Simulation summary

* FePTe3, ultrathin sheet: HSEsol ionization potential (IP) 5.82 eV
* CoSbO4 (space group Imma), (110) surface, 4.2 Å film: vdW-DF ionization potential (IP) 5.99 eV
* LiAgCl2(10-10) (space group R-3m), 5.4 Å film: HSE03 ionization potential (IP) 6.81 eV
* PbBr2 (lead(II) bromide) (space group R-3m), ultrathin sheet, 5 layers: hybrid DFT (HSE06) ionization potential (IP) 7.51 eV
* LiAgS(100) (space group Cmcm), 9.0 Å film: PBE+D3(BJ) ionization potential (IP) 5.14 eV
* BiCdO2Cl (space group P21/m), ultrathin sheet, 1 layer: HSE06@PBE ionization potential (IP) 7.79 eV
* tetragonal cesium hydrogen difluoride(100), 6.1 Å film: DFT (PBEsol) ionization potential (IP) 7.62 eV
* Zn2MgTe3(100) (space group Imm2), 4.4 Å film: HSE06@PBE ionization potential (IP) 6.08 eV
* WTe2, sheet: DFT (PBE) ionization potential (IP) 4.59 eV
* Al3GaN4(11-20) (space group P3m1), 7.8 Å film: PBE+D4 ionization potential (IP) 5.70 eV
* Bi2Sb4Te9 (space group C2/m), ultrathin sheet, 2 layers: r²SCAN+D4 ionization potential (IP) 4.85 eV
* TiSc2SiO7(010) (space group Cm), 8.7 Å film: DFT (PBE) ionization potential (IP) 6.36 eV
* MoSSe, sheet: DFT-LDA ionization potential (IP) 5.88 eV
* wurtzite indium phosphide(10-10) (space group P63mc), 14.2 Å film: RPBE+D3 ionization potential (IP) 5.02 eV [lab value: InP (F-43m): ionisation energy 5.7 eV (photoemission threshold)]
* tetragonal SrHfO3 (space group I4/mcm), (100) surface, 11.4 Å film: vdW-DF-C09 ionization potential (IP) 5.92 eV
* AlInTe2, ultrathin sheet: HSE06@PBE (remark: doubtful) ionization potential (IP) 5.38 eV